{"compound": "K₃Ag₂F₇", "space_group": "Ccce", "system": "neutral vacant silver site (VAg), 24-atom simulation cell", "method": "vdW-DF-cx", "density of electronic states g(E) within roughly 0.4 eV on either side of the Fermi level [states/eV per atom]": 0.478}
{"compound": "Ta₂MoPd", "space_group": "P4/mmm", "system": "tungsten replacing molybdenum (WMo), 1 of 8 replaced", "method": "hybrid DFT (HSE06)", "density of electronic states g(E) within roughly 0.4 eV on either side of the Fermi level [states/eV per atom]": 0.649}
{"compound": "Nb2Si3C5", "space_group": "P3m1", "method": "HSEsol+SOC", "density of electronic states g(E) within roughly 0.4 eV on either side of the Fermi level [states/eV per atom]": 0.259}
{"compound": "TaMo₃S₄Se₄", "space_group": "P1", "method": "GFN1-xTB (tight binding)", "density of electronic states g(E) within roughly 0.4 eV on either side of the Fermi level [states/eV per atom]": 0.386}
{"compound": "Ti2CuAl", "space_group": "Pmmm", "method": "DFT (r2SCAN)", "density of electronic states g(E) within roughly 0.4 eV on either side of the Fermi level [states/eV per atom]": 0.838}
{"compound": "LaNiCu₁₁", "space_group": "P1̄", "system": "neutral antisite nickel on the copper sublattice (NiCu) (next to 12 Cu, 1 La and 1 Ni), 26-atom simulation cell", "method": "r²SCAN+rVV10", "density of electronic states g(E) within roughly 0.4 eV on either side of the Fermi level [states/eV per atom]": 0.399}
{"compound": "AuInSb", "space_group": "P3m1", "system": "neutral vacant gold site (VAu), 27-atom simulation cell", "method": "DFT-PBEsol", "density of electronic states g(E) within roughly 0.4 eV on either side of the Fermi level [states/eV per atom]": 0.487}
{"compound": "Hf₇TiIr₄", "space_group": "Cm", "system": "large pair separation", "method": "r²SCAN+SOC", "density of electronic states g(E) within roughly 0.4 eV on either side of the Fermi level [states/eV per atom]": 0.561}
{"compound": "Au₁₂AgIn₃", "space_group": "Amm2", "system": "neutral vacant indium site (VIn) (site 2 of 2), 32-atom simulation cell", "method": "hybrid DFT (HSE06)", "density of electronic states g(E) within roughly 0.4 eV on either side of the Fermi level [states/eV per atom]": 0.263}
{"compound": "Ti₂WRu", "space_group": "P4/mmm", "method": "DFT (r2SCAN)", "density of electronic states g(E) within roughly 0.4 eV on either side of the Fermi level [states/eV per atom]": 0.810}
{"compound": "BaPd₄SnP₂", "space_group": "P4/mmm", "system": "neutral antisite palladium on the tin sublattice (PdSn), 32-atom simulation cell", "method": "DFT-PBEsol", "density of electronic states g(E) within roughly 0.4 eV on either side of the Fermi level [states/eV per atom]": 0.595}
{"compound": "Ti₄V₃C₂N₅", "space_group": "P1̄", "method": "DFT (LDA)", "density of electronic states g(E) within roughly 0.4 eV on either side of the Fermi level [states/eV per atom]": 0.489}
{"compound": "Sc₂IrCu", "space_group": "P4/mmm", "system": "neutral antisite scandium on the iridium sublattice (ScIr), 32-atom simulation cell", "method": "HSEsol", "density of electronic states g(E) within roughly 0.4 eV on either side of the Fermi level [states/eV per atom]": 0.478}
{"compound": "Zr₂TiC₂", "space_group": "C2/m", "system": "neutral vacant titanium site (VTi), 30-atom simulation cell", "method": "hybrid DFT (HSE06)", "density of electronic states g(E) within roughly 0.4 eV on either side of the Fermi level [states/eV per atom]": 0.366}
{"compound": "Ca₂Pt₆Si₃", "space_group": "P31m", "system": "indium replacing silicon (InSi), 1 of 9 replaced", "method": "DFT-PBEsol", "density of electronic states g(E) within roughly 0.4 eV on either side of the Fermi level [states/eV per atom]": 0.393}
{"compound": "BV₂", "space_group": "P3̄m1", "method": "r²SCAN-L", "density of electronic states g(E) within roughly 0.4 eV on either side of the Fermi level [states/eV per atom]": 0.729}